Q: What does PBEsol+DMFT at 600 K, paramagnetic give for Sr7Sc2Hf4V2As2O17 in I4/mmm (double counting: following, bands: pbesol, kelvin: 600)?
A: The paramagnetic DMFT band gap is 0.0 eV, the long-time μ_loc (DMFT) is 1.57 Bohr magnetons and the DMFT instantaneous local magnetic moment is 2.37 Bohr magnetons.

Q: What does PBEsol+DMFT at 600 K, paramagnetic give for KBa2RuNb2O9 in P2/m (double counting: following, bands: pbesol, kelvin: 600)?
A: The paramagnetic DMFT band gap is 0.0 eV, the DMFT quasiparticle mass enhancement m*/mb is 1.61, the Sommerfeld parameter γ per f.u. in dynamical mean-field theory (DMFT) is 15.0 mJ/(mol K²), the largest PM-state long-lived site magnetic moment along one axis calculated with DMFT is 0.54 Bohr magnetons and the largest equal-time local moment ⟨m_z²⟩^(1/2) from dynamical mean-field theory (DMFT) is 1.43 Bohr magnetons.